AuMnF5 (space group No. 15) by r²SCAN+U => formation energy -2.0 eV/atom
Au2HgO4 (space group No. 88) by DFT (r2SCAN) => formation energy -0.3 eV/atom
VTl2OF5 (space group No. 44) by r²SCAN+rVV10 => formation energy -2.5 eV/atom
KI (potassium iodide) (space group No. 194) by DFT-PBE => formation energy -1.5 eV/atom; vs experiment: KI (Fm-3m): formation enthalpy -327.65 kJ/mol (298 K)
GaNaBr2Cl2 (space group No. 42) by DFT (r2SCAN) => formation energy -1.4 eV/atom
Co2TcW2Si (space group No. 63) by DFT (r2SCAN) => formation energy -0.1 eV/atom
InVF3 (space group Pm-3m) by r²SCAN+U => formation energy -2.5 eV/atom
PbMn4Sb3 (space group No. 194) by DFT (r2SCAN) => formation energy -0.1 eV/atom
Cu2Ba2O5 (space group No. 47) by DFT (r2SCAN) => formation energy -1.7 eV/atom
RhPdKF6 (space group No. 146) by DFT (r2SCAN) => formation energy -1.9 eV/atom
NiCo2W (space group No. 40) by DFT (r2SCAN) => formation energy 0.0 eV/atom
Sc3NiCuSi (space group C2) by DFT (r2SCAN) => formation energy -0.5 eV/atom
CsPbBiBr6 (space group P21/m) by r²SCAN+rVV10 => formation energy -1.2 eV/atom
RbAuI3 (space group C2/m) by DFT (r2SCAN) => formation energy -0.8 eV/atom
SiI3 (hexaiododisilane) (space group No. 148) by rev-vdW-DF2 => formation energy -0.3 eV/atom
SnOs5ZrHf3 (space group No. 166) by DFT (r2SCAN) => formation energy -0.6 eV/atom
Ba2Cd9Zn8 (space group R-3m) by DFT (r2SCAN) => formation energy -0.1 eV/atom
Sn3V3CsSb2 (space group No. 156) by DFT (r2SCAN) => formation energy -0.2 eV/atom
Os2CuSnSb4 (space group I-42m) by DFT (r2SCAN) => formation energy 0.5 eV/atom
CsZnScTe3 (space group Cmcm) by DFT (r2SCAN) => formation energy -1.2 eV/atom
MgSO4 (magnesium sulphate) (space group No. 141) by hybrid DFT (HSE06) => formation energy -1.9 eV/atom; vs experiment: MgSO4 (phase not stated): formation enthalpy -1261.2 kJ/mol (298 K)
AsHF6 (space group No. 2) by r²SCAN+D4 => formation energy -2.1 eV/atom
Cu7Cs18O8Te5 (space group No. 1) by DFT (r2SCAN) => formation energy -1.1 eV/atom
Lu2Sn3Ge (space group P21/m) by DFT (r2SCAN) => formation energy -0.5 eV/atom